Computed values

The (110) surface of WO3 in Pbcn (ending in WO over 2 O) was studied in DFT (r2SCAN), where its surface energy per unit area equals 0.5 J/m². Within DFT (r2SCAN), the (100) surface of TiTaN₂ in P4/mmm, no. 123 (outermost layer a half-occupied layer of TaN, subsurface TiN) is found to have a surface energy per unit area of 1.9 J/m². Within r2SCAN+rVV10, the (201) surface of La₄Bi₂S₉ in Pnma, no. 62 (outermost layer LaS, subsurface S and La) is found to have a surface energy per unit area of 0.8 J/m². The (01-12) surface of ZrNb3C4 in R-3m (ending in half a plane of ZrNb over 2 C) was studied in DFT (r2SCAN), where its surface energy per unit area equals 2.8 J/m². Within r2SCAN+rVV10, the (001) surface of diindium pentatelluride(II) (outermost layer Te, subsurface Te and In) is found to have a surface energy per unit area of 0.2 J/m². The (101) surface of Nb4CoSi in P4/mcc (ending in 2 Nb over CoSi) was studied in DFT (r2SCAN), where its surface energy per unit area equals 2.6 J/m². Within DFT (r2SCAN), the (001) surface of K4Mo2O6S2·3H2O in C2/c (ending in OH over K) is found to have a surface energy per unit area of 0.2 J/m². Within r2SCAN+rVV10, the (001) surface of KNbPdTe₃ in P2₁/m, no. 11 (outermost layer Te, subsurface Te and Nb) is found to have a surface energy per unit area of 0.4 J/m². Within DFT (r2SCAN), the (101̄1) surface of RbScO₂ in R3̄m, no. 166 (outermost layer a half-occupied layer of Rb, subsurface O) is found to have a surface energy per unit area of 0.6 J/m². Within DFT (r2SCAN), the (101) surface of Ba₂TaO₅ in Pnma, no. 62 (outermost layer 2 O, subsurface Ba) is found to have a surface energy per unit area of 0.6 J/m². Within r2SCAN+rVV10, the (001) surface of Nb₂SiSe₄ in P2₁/c, no. 14 (outermost layer 2 Se, subsurface Nb₂Si) is found to have a surface energy per unit area of 0.2 J/m². The (101) surface of LiGdCl₄ in I4₁/a, no. 88 (outermost layer Cl, subsurface Li) was studied in DFT (r2SCAN), where its surface energy per unit area equals 0.3 J/m². The (100) surface of Ti₃As in P4₂/n, no. 86 (outermost layer Ti, subsurface As and Ti) was studied in DFT (r2SCAN), where its surface energy per unit area equals 2.0 J/m². The (0001) surface of CrSi2-type niobium digermanide (outermost layer NbGe₂, subsurface NbGe₂) was studied in DFT (r2SCAN), where its surface energy per unit area equals 1.9 J/m². Within DFT (r2SCAN), the (100) surface of CaB4O7 in Pmn21 (ending in half a plane of CaO over B) is found to have a surface energy per unit area of 1.4 J/m². Within DFT (r2SCAN), the (010) surface of La₃BiO₃ in C2/m, no. 12 (outermost layer La₃BiO₃, subsurface La₃BiO₃) is found to have a surface energy per unit area of 1.0 J/m². Within DFT (r2SCAN), the (210) surface of Ca3SiO in Pm-3m (ending in half a plane of CaSi over Ca2O) is found to have a surface energy per unit area of 1.1 J/m². Within r2SCAN+rVV10, the (011) surface of CsCuS4 in P212121 (ending in Cs over S) is found to have a surface energy per unit area of 0.3 J/m². The (103̄) surface of Ca₂B₂O₅ (calcium pyroborate) in P2₁/c, no. 14 (outermost layer O (out of CaBO₄), subsurface CaBO, CaBO₃ (out of CaBO₄) and CaBO₄) was studied in DFT (r2SCAN), where its surface energy per unit area equals 0.6 J/m². The (110) surface of BaFeF₄ in Cmc2₁, no. 36 (outermost layer F, subsurface Ba) was studied in r2SCAN+U, where its surface energy per unit area equals 0.6 J/m². Within DFT (r2SCAN), the (0001) surface of YMn6Ge6 in P6/mmm (ending in half a plane of Ge over Ge) is found to have a surface energy per unit area of 1.7 J/m². The (001) surface of CsNaMoO₄·2H₂O in P2₁2₁2₁, no. 19 (outermost layer O, subsurface O and H) was studied in DFT (r2SCAN), where its surface energy per unit area equals 0.3 J/m². The (101) surface of Hf₂Au in I4/mmm, no. 139 (outermost layer a half-occupied layer of Au, subsurface Hf) was studied in DFT (r2SCAN), where its surface energy per unit area equals 2.1 J/m². The (101) surface of Co2ZnGa in I4/mmm (ending in half a plane of Zn over Co) was studied in DFT (r2SCAN), where its surface energy per unit area equals 2.1 J/m². Within DFT (r2SCAN), the (110) surface of PrV₂Al₂₀ in Fd3̄m, no. 227 (outermost layer 1.5 Al (out of 5 Al), subsurface a half-occupied layer of VAl, 2 Al, 3.5 Al (out of 5 Al) and PrVAl₅) is found to have a surface energy per unit area of 1.3 J/m². The (110) surface of Ag3VSe2S2 in Cmm2 (ending in half a plane of Ag over Se) was studied in r2SCAN+rVV10, where its surface energy per unit area equals 0.4 J/m². Within r2SCAN+rVV10, the (101̄) surface of Ca₆Se₅S in C2/m, no. 12 (outermost layer Ca₆Se₅S, subsurface Ca₆Se₅S) is found to have a surface energy per unit area of 0.6 J/m². Within r2SCAN+rVV10, the (111) surface of antifluorite potassium hexabromoplatinate (outermost layer KBr₃, subsurface Pt) is found to have a surface energy per unit area of 0.2 J/m². Within DFT (r2SCAN), the (111) surface of CeRh3B in Pm-3m (ending in half a plane of B over CeRh3) is found to have a surface energy per unit area of 1.9 J/m². The (11-1) surface of GaS2 in P-1 (ending in S over Ga) was studied in r2SCAN+rVV10, where its surface energy per unit area equals 0.3 J/m². Within DFT (r2SCAN), the (110) surface of Ba₅Ir₂O₁₀ in C222₁, no. 20 (outermost layer a half-occupied layer of Ba₄O₂, subsurface O) is found to have a surface energy per unit area of 0.8 J/m². The (101̄0) surface of GeSiTe₃ in P3̄1m, no. 162 (outermost layer 2 Te, subsurface Ge) was studied in r2SCAN+rVV10, where its surface energy per unit area equals 0.3 J/m².